Calculated properties

K1 Sb1 Sn1 Sr3 (space group No. 26) (gap: G0W0, wavelength: 1064, thickness: 500) was studied in an independent-particle absorption spectrum (r²SCAN+rVV10, shifted to G0W0's gap), where its calculated absorption onset offset E$_{onset}$ − E$_g$ equals 0.08 eV, its refractive index at 1064 nm equals 3.69 and its birefringence value (Δn) at λ = 1064 nm equals 0.430.
Within an independent-particle absorption spectrum (r²SCAN, shifted to HSE06's gap), α-LiAlO$_2$ (space group No. 166) (gap: HSE06, wavelength: 589, thickness: 500) is found to have a calculated absorption onset offset E$_{onset}$ − E$_g$ of 0.11 eV, a spread of the absorption onset energy E$_{onset}$ between polarisations of 0.03 eV, an optical absorption coefficient α at 589 nm of 0.00 per μm, a theoretical maximum solar cell efficiency for a film 500 nm thick of 0.0 %, a refractive index at 589 nm of 1.68 and a birefringence value (Δn) at λ = 589 nm of 0.020. In the lab, LiAlO2 (orthorhombic, Pna21) shows a refractive index of 1.615 (at 589 nm, greatest principal value).
Within an independent-particle absorption spectrum (r²SCAN, shifted to HSE06's gap), Nb1 O6 Re1 (space group No. 107) (gap: HSE06, wavelength: 589, thickness: 500) is found to have a calculated absorption onset offset E$_{onset}$ − E$_g$ of 1.09 eV, a refractive index at 589 nm of 2.78 and a birefringence value (Δn) at λ = 589 nm of 0.544.
Within an independent-particle absorption spectrum (r²SCAN+rVV10, shifted to HSE06's gap), Cs1 Rb1 S1 (space group No. 62) (gap: HSE06, wavelength: 589, thickness: 500) is found to have a calculated absorption onset offset E$_{onset}$ − E$_g$ of 0.30 eV, a spread of the absorption onset energy E$_{onset}$ between polarisations of 0.13 eV, an optical absorption coefficient α at 589 nm of 0.00 per μm, a theoretical maximum solar cell efficiency for a film 500 nm thick of 0.8 %, a refractive index at 589 nm of 1.99 and a birefringence value (Δn) at λ = 589 nm of 0.028.
Within an independent-particle absorption spectrum (r²SCAN+rVV10, shifted to HSE06's gap), Li2HgSiTe4 (space group I-42m) (gap: HSE06, wavelength: 2000, thickness: 500) is found to have a calculated absorption onset offset E$_{onset}$ − E$_g$ of 0.09 eV, a spread of the absorption onset energy E$_{onset}$ between polarisations of 0.14 eV, an optical absorption coefficient α at 2000 nm of 0.00 per μm, a theoretical maximum solar cell efficiency for a film 500 nm thick of 27.1 %, a refractive index at 2000 nm of 2.78 and a birefringence value (Δn) at λ = 2000 nm of 0.151.
Be(OH)F (space group Pmn21) (gap: G0W0, wavelength: 157, thickness: 500) was studied in an independent-particle absorption spectrum (r²SCAN, shifted to G0W0's gap), where its calculated absorption onset offset E$_{onset}$ − E$_g$ equals 0.20 eV, its spread of the absorption onset energy E$_{onset}$ between polarisations equals 0.52 eV, its optical absorption coefficient α at 157 nm equals 0.00 per μm, its theoretical maximum solar cell efficiency for a film 500 nm thick equals 0.0 % and its reciprocal dispersive power equals 151.2.
Hg1 Se3 Si1 (space group No. 20) (gap: own, wavelength: 589, thickness: 500) was studied in r2SCAN, where its calculated absorption onset offset E$_{onset}$ − E$_g$ equals 0.22 eV and its calculated Kane energy E$_P$ of the lowest direct interband transition equals 2.90 eV.
tetragonal CsAuCl$_3$ perovskite (gap: HSE06, wavelength: 589, thickness: 30) was studied in an independent-particle absorption spectrum (r²SCAN, shifted to HSE06's gap), where its calculated absorption onset offset E$_{onset}$ − E$_g$ equals 0.03 eV and its spread of the absorption onset energy E$_{onset}$ between polarisations equals 0.79 eV.
Within an independent-particle absorption spectrum (r²SCAN+rVV10, shifted to HSE06's gap), ZnP5S3 (space group P-1) (gap: HSE06, wavelength: 589, thickness: 500) is found to have a calculated absorption onset offset E$_{onset}$ − E$_g$ of 0.04 eV, a refractive index at 589 nm of 2.93 and a birefringence value (Δn) at λ = 589 nm of 0.594.
Cd1 Cl2 S1 Sn1 (space group No. 63) (gap: HSE06, wavelength: 589, thickness: 500) was studied in an independent-particle absorption spectrum (r²SCAN, shifted to HSE06's gap), where its calculated absorption onset offset E$_{onset}$ − E$_g$ equals 0.15 eV, its refractive index at 589 nm equals 2.33 and its birefringence value (Δn) at λ = 589 nm equals 0.098.
Cs2CuAs (space group Cmcm) (gap: HSE06, wavelength: 589, thickness: 500) was studied in an independent-particle absorption spectrum (r²SCAN, shifted to HSE06's gap), where its calculated absorption onset offset E$_{onset}$ − E$_g$ equals 0.09 eV, its spread of the absorption onset energy E$_{onset}$ between polarisations equals 0.22 eV, its optical absorption coefficient α at 589 nm equals 11.00 per μm, its theoretical maximum solar cell efficiency for a film 500 nm thick equals 25.1 %, its refractive index at 589 nm equals 3.22 and its birefringence value (Δn) at λ = 589 nm equals 1.020.
Mg1 Mo1 O4 (space group No. 113) (gap: HSE06, wavelength: 589, thickness: 500) was studied in an independent-particle absorption spectrum (r²SCAN, shifted to HSE06's gap), where its calculated absorption onset offset E$_{onset}$ − E$_g$ equals 0.54 eV, its spread of the absorption onset energy E$_{onset}$ between polarisations equals 0.13 eV, its optical absorption coefficient α at 589 nm equals 0.00 per μm, its theoretical maximum solar cell efficiency for a film 500 nm thick equals 1.1 % and its reciprocal dispersive power equals 14.1.
HBO2 (space group P21) (gap: G0W0, wavelength: 157, thickness: 500) was studied in an independent-particle absorption spectrum (r²SCAN+rVV10, shifted to G0W0's gap), where its calculated absorption onset offset E$_{onset}$ − E$_g$ equals 0.34 eV, its refractive index at 157 nm equals 1.70 and its birefringence value (Δn) at λ = 157 nm equals 0.088. Experiment gives HBO2 (metaborite, cubic, P-43n) a refractive index of 1.618 (at 589 nm).
Br2 Nb1 O1 (space group No. 8) (gap: HSE06, wavelength: 589, thickness: 500) was studied in an independent-particle absorption spectrum (r²SCAN, shifted to HSE06's gap), where its calculated absorption onset offset E$_{onset}$ − E$_g$ equals 0.76 eV, its spread of the absorption onset energy E$_{onset}$ between polarisations equals 0.26 eV, its optical absorption coefficient α at 589 nm equals 0.44 per μm and its theoretical maximum solar cell efficiency for a film 500 nm thick equals 11.6 %.
TaNbTe2I2 (space group Cm) (gap: HSE06, wavelength: 1064, thickness: 500) was studied in an independent-particle absorption spectrum (r²SCAN+rVV10, shifted to HSE06's gap), where its calculated absorption onset offset E$_{onset}$ − E$_g$ equals 0.05 eV.
Cs2Sn2O3 (space group I4/mmm) (gap: G0W0, wavelength: 589, thickness: 500) was studied in an independent-particle absorption spectrum (r²SCAN+rVV10, shifted to G0W0's gap), where its calculated absorption onset offset E$_{onset}$ − E$_g$ equals 0.00 eV, its refractive index at 589 nm equals 2.06 and its birefringence value (Δn) at λ = 589 nm equals 0.009.
Sn1 Sr4 Te5 (space group No. 44) (gap: HSE06, wavelength: 589, thickness: 500) was studied in an independent-particle absorption spectrum (r²SCAN, shifted to HSE06's gap), where its calculated absorption onset offset E$_{onset}$ − E$_g$ equals 0.00 eV, its refractive index at 589 nm equals 3.31 and its birefringence value (Δn) at λ = 589 nm equals 0.654.
rock-salt CsF (space group No. 225) (gap: HSE06, wavelength: 589, thickness: 500) was studied in an independent-particle absorption spectrum (r²SCAN, shifted to HSE06's gap), where its calculated absorption onset offset E$_{onset}$ − E$_g$ equals 0.56 eV and its spread of the absorption onset energy E$_{onset}$ between polarisations equals 0.00 eV.
Within an independent-particle absorption spectrum (r²SCAN+rVV10, shifted to G0W0's gap), Al2 O6 Te1 (space group No. 162) is found to have a calculated absorption onset offset E$_{onset}$ − E$_g$ of 0.06 eV.
Br3 Cs1 In1 (space group No. 225) (gap: HSE06, wavelength: 589, thickness: 500) was studied in an independent-particle absorption spectrum (r²SCAN+rVV10, shifted to HSE06's gap), where its calculated absorption onset offset E$_{onset}$ − E$_g$ equals 0.75 eV, its spread of the absorption onset energy E$_{onset}$ between polarisations equals 0.00 eV, its optical absorption coefficient α at 589 nm equals 36.17 per μm, its theoretical maximum solar cell efficiency for a film 500 nm thick equals 13.1 %, its refractive index at 589 nm equals 1.38 and its birefringence value (Δn) at λ = 589 nm equals 0.000.
Within an independent-particle absorption spectrum (r²SCAN+rVV10, shifted to HSE06's gap), Cl3 Sc1 Y1 (space group No. 12) (gap: HSE06, wavelength: 1550, thickness: 500) is found to have a calculated absorption onset offset E$_{onset}$ − E$_g$ of 0.02 eV and a spread of the absorption onset energy E$_{onset}$ between polarisations of 0.05 eV.
Cs2 F6 Hf1 (space group No. 164) (gap: own, wavelength: 589, thickness: 500) was studied in r2SCAN, where its calculated absorption onset offset E$_{onset}$ − E$_g$ equals 0.18 eV, its calculated Kane energy E$_P$ of the lowest direct interband transition equals 0.64 eV, its spread of the absorption onset energy E$_{onset}$ between polarisations equals 0.09 eV, its optical absorption coefficient α at 589 nm equals 0.00 per μm, its theoretical maximum solar cell efficiency for a film 500 nm thick equals 0.0 % and its refractive index at 589 nm equals 1.56.
In2 Mg1 Se4 (space group No. 11) (gap: HSE06, wavelength: 1550, thickness: 500) was studied in an independent-particle absorption spectrum (r²SCAN, shifted to HSE06's gap), where its calculated absorption onset offset E$_{onset}$ − E$_g$ equals 0.12 eV, its refractive index at 1550 nm equals 2.54 and its birefringence value (Δn) at λ = 1550 nm equals 0.021.
Cs1 O2 Sc1 (space group No. 33) (gap: HSE06, wavelength: 589, thickness: 500) was studied in an independent-particle absorption spectrum (r²SCAN+rVV10, shifted to HSE06's gap), where its calculated absorption onset offset E$_{onset}$ − E$_g$ equals 0.76 eV, its refractive index at 589 nm equals 1.83 and its birefringence value (Δn) at λ = 589 nm equals 0.004.